At the r²SCAN+rVV10 on rev-vdW-DF2 geometries level, an ordered monolayer of the thiol C8H18S (R-SH → RS* + H*, R = octyl, H* on a surface anion) on bare wurtzite ZnO(10-10) (remark: this kind of calculation missed its lab check) shows a most stable coverage by energy per molecule (among 2.98, 3.98 and 4.47) of 2.98 molecules/nm².

At the r²SCAN molecular dynamics level, the recoil ejection of Br from the surface of Br-modified H-Si(111) (originally one H on each top Si, 2.6 Br/nm² in place of H) (one trajectory with 4.817 eV imparted along the outward normal to the topmost atom, Br, held to the surface by 1 Br-Si bond, 1.15 nm² surface cell at 0 K) shows a Br restoring force (t = 16.19 fs) of 2.31 eV/Å, a Br restoring force (t = 33.79 fs) of 2.20 eV/Å, a Br restoring force (t = 55.79 fs) of 1.86 eV/Å, a Br restoring force (t = 82.19 fs) of 1.28 eV/Å and a Br restoring force (t = 117.39 fs) of 0.35 eV/Å.

According to transition-state theory on ωB97M-V//r²SCAN+rVV10, the reaction HfCl4 → HfCl3* + Cl* (dissociative adsorption) on bare anatase TiO2(101) (1.16 nm² cell) (remark: r2SCAN+rVV10 missed its lab check on barriers; a higher saddle may lie on the way) has a base-10 logarithm of the rate constant (s⁻¹) at 100 °C, with the adsorbed state as the initial state of -0.3, a base-10 logarithm of the rate constant (s⁻¹) at 200 °C, with the adsorbed state as the initial state of 2.7, a base-10 logarithm of the rate constant (s⁻¹) at 300 °C, with the adsorbed state as the initial state of 4.6 and a base-10 logarithm of the rate constant (s⁻¹) at 400 °C, with the adsorbed state as the initial state of 5.9.

According to ωB97X-D3(BJ), the reaction ScBr3(g) + Si2H6(g) → Sc(SiH3)Br2(g) + SiH3Br(g) has a d(Sc–Si) of the new bond in the first product of 2.67 Å, a Sc-Si Mayer BO (bond formed, product 1) of 0.94, a Hirshfeld partial charge on the Sc atom of the first product of 0.58 e, a new Si–Br bond length in the second product of 2.21 Å, a Mayer bond order (MBO) of the newly formed Si–Br bond in the second product of 1.13 and a Si Hirshfeld charge (product 2) of 0.31 e.

According to harmonic transition-state theory on optB88-vdW//rev-vdW-DF2, the surface reaction CNH2* → CNH* + H* on the Si-terminated PtSi(011) surface (axes b < a < c) (remark: the same calculation in rev-vdW-DF2 missed its lab check on barriers; the surface itself rearranges) has a base-10 logarithm of the forward reaction rate constant in s⁻¹ at 200 °C of 4.8, a base-10 logarithm of the forward reaction rate constant in s⁻¹ at 300 °C of 6.3 and a base-10 logarithm of the forward reaction rate constant in s⁻¹ at 400 °C of 7.4.

At the DFT-r2SCAN level, an O atom (bonded to 3 In and 1 Zn; 3.75 Å from the defect) at interstitial H (charge +1; as a hydroxyl; nearest metals In at 2.5 Å, Ga at 2.6 Å, Ga at 2.7 Å, Zn at 2.7 Å and In at 3.0 Å) in InGaZnO4 in the amorphous state (remark: such values missed their lab check; a learned potential made the glass) shows a ¹⁷O quadrupolar coupling constant C_Q of 2.11 MHz and an EFG asymmetry parameter η of 0.32.

At the HSE06 on r²SCAN geometries level, an O atom (bonded to 2 Ga and 1 Zn at 1.79 to 2.17 Å) in gallium zinc oxide (amorphous, 2 Ga per 1 Zn) (pristine, quenched model 2) (remark: such values missed their lab check; a learned potential made the glass) shows a ¹⁷O quadrupolar coupling constant C_Q of 4.49 MHz.

At the r²SCAN on r²SCAN+rVV10 geometries level, intact adsorbed RuO4 on Ir(111), with a quarter layer of O in fcc hollows (2×2) (coverage 0.98 per nm²) (remark: a bond of the surface opens) shows a Φ (with adsorbate) of 6.11 eV.